Compound; Space group; Method; Remark; Energy of formation [eV/atom]
ordered Si0.375Ge0.625; No. 8; MACE-MPA-0 (machine-learned potential); -; 0.1
ordered Cd0.5Zn0.5Te; No. 156; r²SCAN; -; -0.5
NaGeNO; No. 29; PBE; doubtful: it includes the strain energy of another functional's geometry; -1.0
InAlNSb; No. 160; PET-MAD-S 1.6 (machine-learned potential); -; -0.1